DFT results

Crystal  Case  Theory  Remark  r(Ge_attacked–O_leaving) [Å]  Ge–Cl_mol distance at the attacked Ge [Å]  Distance between the Cl of the molecule and the transferred H [Å]  Separation between the departing oxygen and the hydrogen being transferred [Å]
non-crystalline GeO₂  reaction Ge-O + HCl → Ge-Cl + H-O of one molecule with one Ge-O bond, molecule alongside, prior to cleavage of one 1.75 Å bond chosen for its low-lying saddle point, between the attacked Ge (bonded to 4 O) and the leaving O (bonded to 2 Ge, angle at O 128°)  r²SCAN+rVV10  a learned potential made the glass  1.75  5.06  1.29  4.60